DFT results

Compound  System  Theory  Remark  Harmonic frequency ω [cm-1]
(101)-oriented alpha-cristobalite SiO$_{2}$ with 4.9 Q3 Si-OH surface sites per nm²  band of the O-H stretch of OH bonded to Si (one mode per cell) at the reacting site before the step O-SiMe3* + WF6 → O-WF5* + SiMe3F (earlier: SiMe3(NMe2) binds at O-H and loses NMe2 as HNMe2), 1.6 nm² cell  rev-vdW-DF2  such values missed their lab check in r2SCAN+rVV10  3653